Computed values

compound; space group; functional; result
K3 La1 Pu2 Se6; C2/m, monoclinic; r²SCAN+rVV10; "nearest neighbours (Pu–Se) 2.95 Å; nearest neighbours (La–Se) 3.01 Å; nearest neighbours (K–Se) 3.27 Å"
Hf2 Sc6 Zr1; P-6m2, hexagonal; r2SCAN meta-GGA; "nearest neighbours (Sc–Sc) 3.07 Å; nearest neighbours (Sc–Hf) 3.11 Å; nearest neighbours (Sc–Zr) 3.19 Å"
MgCdInCl5; C2/c; r²SCAN+rVV10; "nearest neighbours (Mg–Cl) 2.45 Å; nearest neighbours (Cd–Cl) 2.47 Å; nearest neighbours (In–Cl) 2.97 Å"
CsCu2VBr8; C2/m; r²SCAN+rVV10; "nearest neighbours (Cu–Br) 2.30 Å; nearest neighbours (V–Br) 2.49 Å; nearest neighbours (Cs–Br) 3.63 Å"
Co2 Ga1; I4/mmm, tetragonal; r2SCAN meta-GGA; "nearest neighbours (Co–Co) 2.41 Å; nearest neighbours (Co–Ga) 2.52 Å"
strontium amide; P2_1/c, monoclinic; r2SCAN meta-GGA; "nearest neighbours (N–H) 1.02 Å; nearest neighbours (Sr–N) 2.61 Å"
LiAgF6; R-3; r2SCAN meta-GGA; "nearest neighbours (Ag–F) 1.89 Å; nearest neighbours (Li–F) 2.02 Å"
Au2 In1; Cmc2_1, orthorhombic; r2SCAN meta-GGA; nearest neighbours (Au–In) 2.78 Å
Mg3ZrPd4; P4/mmm; r2SCAN meta-GGA; "nearest neighbours (Mg–Pd) 2.73 Å; nearest neighbours (Zr–Pd) 2.89 Å"
Fe1 Ga2 Pd9; P4/mmm, tetragonal; r2SCAN meta-GGA; "nearest neighbours (Fe–Pd) 2.72 Å; nearest neighbours (Pd–Pd) 2.72 Å; nearest neighbours (Pd–Ga) 2.73 Å"
CrCo7; P-6m2; r2SCAN meta-GGA; "nearest neighbours (Co–Co) 2.45 Å; nearest neighbours (Cr–Co) 2.49 Å"
F8 Ge1 Hg1 Li2; C2/m, monoclinic; r2SCAN meta-GGA; "nearest neighbours (Ge–F) 1.78 Å; nearest neighbours (Li–F) 1.97 Å; nearest neighbours (Hg–F) 2.06 Å"
lithium thioantimonate(III); Pna2_1, orthorhombic; r2SCAN meta-GGA; "nearest neighbours (Li–S) 2.43 Å; nearest neighbours (Sb–S) 2.44 Å"
Ba1 O6 Pu1 Ti2; Pmmm, orthorhombic; r²SCAN+U; "nearest neighbours (Ti–O) 1.95 Å; nearest neighbours (Pu–O) 2.54 Å; nearest neighbours (Ba–O) 2.71 Å"
GaGe2Si; I-42d; r2SCAN meta-GGA; "nearest neighbours (Ge–Si) 2.40 Å; nearest neighbours (Ga–Ge) 2.47 Å"
cesium tetrafluoromanganate(II); I4/mmm, tetragonal; r²SCAN+U; "nearest neighbours (Mn–F) 2.10 Å; nearest neighbours (Cs–F) 3.07 Å"
Be2 Cu1 Pd3; P4/mmm, tetragonal; r2SCAN meta-GGA; "nearest neighbours (Pd–Be) 2.38 Å; nearest neighbours (Pd–Cu) 2.63 Å"
Fr2 H3 Rb1; I4/mmm, tetragonal; r²SCAN+rVV10; "nearest neighbours (Rb–H) 2.95 Å; nearest neighbours (Fr–H) 3.14 Å"
Mg2 Ni21 P6; Fm-3m, cubic; r2SCAN meta-GGA; "nearest neighbours (Ni–P) 2.14 Å; nearest neighbours (Ni–Ni) 2.35 Å; nearest neighbours (Mg–Ni) 2.55 Å"
K2NaV5O14·5H2O; P-1, triclinic; r2SCAN meta-GGA; "nearest neighbours (O–H) 0.97 Å; nearest neighbours (V–O) 1.59 Å; nearest neighbours (Na–O) 2.31 Å; nearest neighbours (K–O) 2.74 Å"
Nb4 Se8 Zn1; P6_3/mmc, hexagonal; r2SCAN meta-GGA; "nearest neighbours (Nb–Se) 2.57 Å; nearest neighbours (Zn–Se) 2.62 Å"
In3 La1 Se6; P2_1/m, monoclinic; r²SCAN+rVV10; "nearest neighbours (In–Se) 2.67 Å; nearest neighbours (La–Se) 2.99 Å"
Be1 Lu1 S3 Tl1; Cmcm, orthorhombic; r2SCAN meta-GGA; "nearest neighbours (Be–S) 2.09 Å; nearest neighbours (Lu–S) 2.65 Å; nearest neighbours (Tl–S) 3.23 Å"
C9H12O5; P21; r²SCAN+rVV10; "nearest neighbours (C–H) 1.09 Å; nearest neighbours (C–O) 1.21 Å"
Cr1 O6 Ti1 Zr1; P4_2nm, tetragonal; r²SCAN+U; "nearest neighbours (Cr–O) 1.91 Å; nearest neighbours (Ti–O) 1.95 Å; nearest neighbours (Zr–O) 2.06 Å"
Au3 Bi1 Ga2; Pmmn, orthorhombic; r2SCAN meta-GGA; "nearest neighbours (Au–Ga) 2.54 Å; nearest neighbours (Au–Bi) 3.08 Å"
Au1 H2 K1; Pnma, orthorhombic; r2SCAN meta-GGA; "nearest neighbours (Au–H) 1.63 Å; nearest neighbours (K–H) 2.60 Å"
NbVSi4; P2; r2SCAN meta-GGA; "nearest neighbours (Si–Si) 2.46 Å; nearest neighbours (V–Si) 2.49 Å; nearest neighbours (Nb–Si) 2.57 Å"
Cr8 Cu3 Se16 Zn1; R3m, rhombohedral; r2SCAN meta-GGA; "nearest neighbours (Cu–Se) 2.37 Å; nearest neighbours (Zn–Se) 2.43 Å; nearest neighbours (Cr–Se) 2.51 Å"
Pd3 Sc1 Sn2; Cmmm, orthorhombic; r2SCAN meta-GGA; "nearest neighbours (Sc–Pd) 2.77 Å; nearest neighbours (Pd–Sn) 2.83 Å"
Cr1 F4 In2; P2/m, monoclinic; r²SCAN+U+rVV10; "nearest neighbours (Cr–F) 2.03 Å; nearest neighbours (In–F) 2.27 Å"
Au2 La1; P6/mmm, hexagonal; r2SCAN meta-GGA; "nearest neighbours (Au–Au) 2.75 Å; nearest neighbours (La–Au) 3.32 Å"